DFT-r2SCAN run on BaTiO3 in R3m finished: ε_∞ = 2.54, lowest zone-center optical phonon frequency = 5 cm⁻¹, highest optical phonon frequency for q → 0 including the nonanalytic term = 873 cm⁻¹; vs expt.: BaTiO3 (P4mm): electronic permittivity 5.76 (approximate, square of visible refractive index 2.4)
DFT-r2SCAN run on Ca2HfTiO6 in R3, no spin finished: mass density = 5.50 g/cm3, crystal binding energy relative to isolated atoms = 6.75 eV per atom
r²SCAN+rVV10 run on ClSSc in Pmmn, no. 59 finished: atomic volume = 22.9 Å3/atom
DFT-PBEsol run on Pt3ZnGa8 in Pm-3m finished: mass density = 9.61 g/cm3, electronic DOS g(E_F) = 0.39 per eV per atom